{"compound": "brookite TiO2 with 4 Al for Ti and 4 Ta for Ti in 8 formula units", "system": "most stable arrangement identified, cell fully relaxed at 0 GPa", "method": "DFT (LDA)", "remark": "the same calculation in r2SCAN+rVV10 missed its lab check; these methods wrongly put other TiO2 phases below rutile; the brookite cell's phonons weren't tested", "energy relative to the rutile phase [meV per formula unit]": -19.0}
{"compound": "RhAl", "space_group": "Pm-3m", "system": "Cl trapped at a vacancy of Al, Cl next to 8 Rh and 6 Al", "method": "r²SCAN+rVV10 on rescaled r²SCAN geometries", "remark": "not checked against measurements; the small cell strains the interstitial, raising its energy", "binding energy of interstitial Cl to the vacancy (positive if they attract, without zero-point energy) [eV]": 4.52, "binding energy of interstitial Cl to the vacancy (positive if they attract, with zero-point energy from r2SCAN) [eV]": 4.56}
{"compound": "the aqueous cleavage of the Zr-N bond of Zr(OH)3-NHZr(OH)3 (a cluster model of the oxidised surface of a nitride of Zr) by H2O2 (keeping its O-O bond)", "system": "3 further explicit waters, etchant at 1 mol/L, a path on which the metal first binds the new group", "method": "ωB97M-V/C-PCM//B3LYP-D4", "remark": "this method missed its lab check; no saddle was found, so a constrained structure stands in for it; includes the metal's uptake of water; the metal may hold too few waters; forms with a further bridge, which can be much lower, were left out", "Gibbs energy of the first transition state relative to the separated reactants (Zr-O forms, 25 °C) [kJ/mol]": -141.9, "Gibbs energy of the fourth transition state relative to the separated reactants (Zr-N breaks, 25 °C) [kJ/mol]": -143.6}
{"compound": "dissociative electron attachment to gas-phase Co(SiH₃)(CO)₃ forming SiH₃⁻ and Co(CO)₃", "method": "ωB97M-V//ωB97X-D3(BJ)", "remark": "not checked against measurements; the double hybrid and the other functionals disagree", "thermochemical threshold energy at 0 K [eV]": 0.54}
{"compound": "Hf₀.₅Zr₀.₅O₂:Y,Ta (3.12 and 3.12 cat%, respectively) in the monoclinic P21/c phase", "system": "zero stress, one Hf₁₅Zr₁₅YTaO₆₄ special quasirandom structure (SQS)", "method": "r²SCAN+rVV10", "remark": "not checked against measurements", "shortest edge of the pseudocubic cell [Å]": 5.113, "middle edge of the pseudocubic cell [Å]": 5.212, "longest edge of the pseudocubic cell [Å]": 5.273}
{"compound": "a free-standing (001) film of 6 cation layers cut from polar orthorhombic (Pca21) ZrO2", "system": "polar axis c, with 1 × (O added as a peroxide) on each face per 27 Å² cell, faces named by its polarization as cut", "method": "HSE06 on r²SCAN+rVV10 geometries", "remark": "not checked against measurements; the film left that phase as it relaxed, and what it became depends on the search; rough, as the bare film leaves this phase", "energy change from the bare film (per O added as a peroxide, taking up O2, negative if favorable) [eV]": 0.064}
{"compound": "(0001) surface of β-Si₃N₄ with 6.0 NH₂ nm⁻² and 6.0 NH nm⁻²", "system": "etch step (*N)2(*NH)Si(NH2) + H2O(g) → (*N)2Si(NH2)(OH)···*NH2 (H2O adding across the Si-N back bond (to *NH)), 1.50 nm² surface cell", "method": "transition-state theory on r²SCAN+rVV10", "remark": "this method missed its lab check on barriers", "log10 of the rate of crossing the barrier in s⁻¹ (from the gas at 1 Torr, per free site, 25 °C)": -22.3, "log10 of the rate of crossing the barrier in s⁻¹ (from the gas at 1 Torr, per free site, 250 °C)": -12.0, "log10 of the rate of crossing the barrier in s⁻¹ (from the gas at 1 Torr, per free site, 600 °C)": -6.4, "log10 of the rate constant of crossing the barrier in s⁻¹ (from the adsorbed state, 25 °C)": -18.7, "log10 of the rate constant of crossing the barrier in s⁻¹ (from the adsorbed state, 250 °C)": -5.6, "log10 of the rate constant of crossing the barrier in s⁻¹ (from the adsorbed state, 600 °C)": 1.3}
{"compound": "a-InGaZnO₄ containing one V_O (cooling rate = 3 K/ps)", "system": "sample average", "method": "DFT-HSE06", "remark": "a learned potential made the glass; not checked against measurements", "long-range migration barrier from the deepest site (charge +2) [eV]": 1.62}